| Crystal | Space group | Case | measured | Method | Remark | Result |
|---|---|---|---|---|---|---|
| monoclinic AgBi$_2$S$_3$Br | P2$_1$/m | - | - | MS2 | - | conduction-band effective mass 0.30 m₀ |
| tetragonal Sr$_2$HfTiO$_6$ | I4/m | (001) biaxial strain, ε = +2.25% | - | MACE-MPA-0+D3(BJ) (machine-learned potential) | - | strain energy 11.89 meV per atom; mean in-plane stress (negative in compression) 6.373 GPa |
| rock-salt tin monotelluride | - | - | melting point = 804 °C (rock salt) | GGA-PBEsol | - | melting point 961.3 K |
| orthorhombic Th$_2$CeO$_6$ | Immm | uniaxially strained by +1.6% along [001] | - | r2SCAN meta-GGA | doubtful | conduction-band effective mass 5.89 m₀ |